* BiGa(PO4)2 (space group C2): r2SCAN density 4.29 g/cm³, formation energy with respect to competing phases 61 meV atom⁻¹, cohesion energy 5.02 eV per atom